First-principles data

When an interstitial vanadium atom in diamond cubic Si (Fd-3m, No. 227) (charge +2, spin 3/2, about Td symmetry, nucleus: Si with 4 Si at 2.34 to 2.42 Å and 1 V at 2.48 Å, 2.48 Å from the atom with the most spin, mean of 4 alike) is calculated with hybrid DFT (HSE06) (remark: the isotropic part lacks core polarization), the ²⁹Si A-tensor principal component of least magnitude is 16.6 MHz, the middle principal silicon-29 HFC value by magnitude is 16.6 MHz and the largest-magnitude principal value of the ²⁹Si hyperfine tensor is 16.7 MHz.
We ran hybrid DFT (HSE06) on an interstitial hydrogen atom in 4H-SiC (P6_3mc, No. 186) (4H polytype, charge 0, spin 1/2, about C3v symmetry, nucleus: Si with 4 C at 1.88 to 1.89 Å, 2.48 Å from the atom with the most spin, mean of 3 alike) (remark: this charge is never the stable one; the isotropic part lacks core polarization) and found that its ²⁹Si A-tensor principal component of least magnitude is -14.1 MHz, its middle principal silicon-29 HFC value by magnitude is -14.4 MHz and its largest-magnitude principal value of the ²⁹Si hyperfine tensor is -18.3 MHz.